Calculated properties

r2SCAN+D3(BJ)-ATM gives a Ge dopant on a Bi site in strontium bismuth selenide Sr₃Bi₂Se₆ (space group R-3m) (1 out of 6) a net spin moment of the cell of 1 μB and a largest spin moment on one atom of 0.214 μB. DFT-HSE06 predicts that the (11-20) Pd₂TeSe₆ surface (space group P-31m) (13.4 Å thick layer) has a calculated band gap of 0.59 eV. DFT-r2SCAN gives a Sb dopant on a Ge site (5-fold site) in yttrium copper aluminum germanide Y₂Cu₄AlGe₃ (space group C222) (1 out of 9) a density of states within about 0.4 eV of the Fermi level of 0.295 states/eV per atom. r2SCAN+D3(BJ)-ATM predicts that a Sb dopant on a Ti site in Zr₂TiSiO₈ (space group Cmm2) (1 out of 4) (remark: doubtful) has a calculated widest gap near the Fermi level of 2.056 eV. DFT-PBEsol predicts that an In dopant on a Ge site (site 2 of 8) in cobalt nickel germanide Co₃Ni₅Ge₈ (space group Pm) (1 out of 16) has a substitution energy of 1.08 eV. PET-OMat-S+D3(BJ) (machine-learned potential) gives a sheet of La2SnI2 (space group P-3m1) (1 layer) an energy of formation of -1.34 eV per atom. DFT-r2SCAN predicts that η-Mn3N2 (space group I4/mmm) (remark: not the ground state) has a volume of 10.4 Å³ per atom. DFT (LDA) gives the (101) surface of Ag2Cu5 (space group I4/mmm) (8.2 Å film) a work function of 4.79 eV.